Computed values

With PBEsol, we obtain for Si: the Si(001) surface with 2 Ge, 1 Sb and 1 Si added, structure c9624f a total energy change from the initial state of -0.29 eV.